Calculations on RhAl5 intermetallic [R-3c] with BLYP yield a density of states within about 0.4 eV of the Fermi energy of 0.437 states/eV per atom.
Experiment gives Te (hexagonal, P3121) a Poisson's ratio of 0.33. Experiment gives Te (trigonal, P3121) a shear modulus of 16 GPa and a Young's modulus of 43 GPa. Calculations on Te [P4/mmm] with PBE+D3 yield a density of states within about 0.4 eV of the Fermi energy of 0.597 states/eV per atom, a Voigt–Reuss–Hill shear modulus of 10.33 GPa, a modulus of elasticity (Hill average) of 29.22 GPa, an energy per atom referenced to the P3121 structure of 24.89 meV per atom and a νH of 0.414.
Calculations on orthorhombic dinickel germanide with r2SCAN yield a density of states within about 0.4 eV of the Fermi energy of 0.441 states/eV per atom.
With LDA, we obtain for VPt3S8 (vanadium platinum sulfide) [P2/m] a density of states within about 0.4 eV of the Fermi energy of 0.366 states/eV per atom, a degree of spin polarisation around EF of 56.50 % and a largest atomic spin magnetic moment of 1.115 μ_B.
With GFN1-xTB (tight binding), we obtain for TaNbW2S8 (tantalum niobium tungsten sulfide) [Pmm2] (+4.5% biaxial strain in the (010) plane, other dimensions held) a density of states within about 0.4 eV of the Fermi energy of 0.589 states/eV per atom, a strain energy of 40.22 meV per atom and a ⟨σ∥⟩ (tension positive) of 7.400 GPa.
With PBE+D3(BJ), we obtain for Mo3ReS8 (molybdenum rhenium sulfide) [Pmm2] (+1.5% uniaxial strain along [010], other dimensions held) a density of states within about 0.4 eV of the Fermi energy of 0.239 states/eV per atom.
Calculations on gallium antimonide (GaSb) [Pa-3] with PBEsol+D3(BJ) yield a density of states within about 0.4 eV of the Fermi energy of 0.167 states/eV per atom.
With LDA, we obtain for PbSi5C5Sn [P3m1] (at 4 GPa) (remark: doubtful) a density of states within about 0.4 eV of the Fermi energy of 0.122 states/eV per atom.
Calculations on Ta3CN2 [Imm2] (+3% biaxial strain in the (001) plane, other dimensions held) with PBEsol yield a density of states within about 0.4 eV of the Fermi energy of 0.235 states/eV per atom, a strain energy of 45.14 meV per atom and a ⟨σ∥⟩ (tension positive) of 19.71 GPa.
With PBE, we obtain for Ti2V3MoN6 (titanium vanadium molybdenum nitride) [P3m1] (at 5 GPa) a density of states within about 0.4 eV of the Fermi energy of 0.676 states/eV per atom.
Calculations on Pb3C2Ge [P3m1] (at 6 GPa) with PBEsol yield a density of states within about 0.4 eV of the Fermi energy of 0.229 states/eV per atom.
Calculations on Hg6SeTe5 [Cmmm] (on the lattice of Cd6SeTe5) with r2SCAN yield a density of states within about 0.4 eV of the Fermi energy of 0.487 states/eV per atom.
Calculations on NaLiMn4S8 (sodium lithium manganese sulfide) [F-43m] with PBEsol (remark: doubtful) yield a density of states within about 0.4 eV of the Fermi energy of 0.491 states/eV per atom and a degree of spin polarisation around EF of -84.68 %.
With PBEsol, we obtain for Sn2Ge3Si7 [Cm] a density of states within about 0.4 eV of the Fermi energy of 0.186 states/eV per atom.
Calculations on NbTi3O8 (niobium titanium oxide) [C2/m] with revTPSS (remark: doubtful) yield a density of states within about 0.4 eV of the Fermi energy of 0.336 states/eV per atom and a degree of spin polarisation around EF of 39.19 %.
Calculations on Ti2Mo2SeTe7 [P3m1] (-2.4% biaxial strain in the (0001) plane, other dimensions held) with optB86b-vdW yield a density of states within about 0.4 eV of the Fermi energy of 0.540 states/eV per atom.
With PBE, we obtain for TaRu2IrO8 (tantalum ruthenium iridium oxide) [Imm2] (at 10 GPa) a density of states within about 0.4 eV of the Fermi energy of 0.466 states/eV per atom.
Calculations on HfFe6Ge6 [P6/mmm] (no spin) with r2SCAN+rVV10 (remark: doubtful) yield a density of states within about 0.4 eV of the Fermi energy of 1.292 states/eV per atom.
With PBEsol, we obtain for WSiC2 [Cm] (-2.4% biaxial strain in the (001) plane, other dimensions held) a density of states within about 0.4 eV of the Fermi energy of 0.321 states/eV per atom, a strain energy of 26.39 meV per atom and a ⟨σ∥⟩ (tension positive) of -15.13 GPa.
With rev-vdW-DF2, we obtain for Sn2Si4C5Ge [Cm] (+2.25% shear strain between [010] and [100]) a density of states within about 0.4 eV of the Fermi energy of 0.113 states/eV per atom, a strain energy of 1.940 meV per atom and a shearing stress (τ) of 1.956 GPa.
With r2SCAN+rVV10, we obtain for W5Mo2N7 (tungsten molybdenum nitride) [P-6m2] (+4.5% shear strain between [0001] and [11-20]) a density of states within about 0.4 eV of the Fermi energy of 0.508 states/eV per atom.
Calculations on ZrPt3Se8 (zirconium platinum selenide) [P2/m] (at 2 GPa) with PBE+D3(BJ) yield a density of states within about 0.4 eV of the Fermi energy of 0.281 states/eV per atom.
Calculations on Zr4SSeTe6 [Pm] with r2SCAN+rVV10 (remark: doubtful) yield a density of states within about 0.4 eV of the Fermi energy of 0.334 states/eV per atom.
With optB86b-vdW, we obtain for Ta3V7Ge6 (tantalum vanadium germanide) [P-62m] (+4.5% biaxial strain in the (10-10) plane, other dimensions held) a density of states within about 0.4 eV of the Fermi energy of 0.784 states/eV per atom.
Calculations on VMo3Se8 [Imm2] with LAK yield a density of states within about 0.4 eV of the Fermi energy of 0.314 states/eV per atom.
Calculations on Ga2NAs [Cm] with r2SCAN+rVV10 yield a density of states within about 0.4 eV of the Fermi energy of 0.055 states/eV per atom.
Calculations on CoNi5O6 (cobalt nickel oxide) [P-3m1] (+2.4% biaxial strain in the (0001) plane) with PBEsol yield a density of states within about 0.4 eV of the Fermi energy of 0.327 states/eV per atom, a degree of spin polarisation around EF of -64.95 %, a largest atomic spin magnetic moment of 2.338 μ_B, a strain energy of 6.640 meV per atom and a ⟨σ∥⟩ (tension positive) of 5.285 GPa.
Calculations on Li3Fe3PdO8 (lithium iron palladium oxide) [R-3m] (-1.6% biaxial strain in the (0001) plane) with PBEsol yield a density of states within about 0.4 eV of the Fermi energy of 0.437 states/eV per atom, a degree of spin polarisation around EF of 3.23 %, a largest atomic spin magnetic moment of 3.700 μ_B, a strain energy of 4.810 meV per atom and a ⟨σ∥⟩ (tension positive) of -4.592 GPa.
Calculations on chromium nitride (CrN) [I4/mmm] (+2% uniaxial strain along [001]) with r2SCAN+rVV10 (remark: doubtful) yield a density of states within about 0.4 eV of the Fermi energy of 0.141 states/eV per atom.
With r2SCAN, we obtain for Ti3Rh5 intermetallic [Pbam] a density of states within about 0.4 eV of the Fermi energy of 0.483 states/eV per atom.
Calculations on zirconium diarsenide (ZrAs2) [Pnma] (+1.5% biaxial strain in the (100) plane) with PBE yield a density of states within about 0.4 eV of the Fermi energy of 0.205 states/eV per atom, a strain energy of 5.710 meV per atom and a ⟨σ∥⟩ (tension positive) of 3.022 GPa.
Calculations on CuVPCl [Fmm2] with PBE+D3(BJ) (remark: not the ground state) yield a density of states within about 0.4 eV of the Fermi energy of 0.716 states/eV per atom and a largest atomic spin magnetic moment of 1.704 μ_B.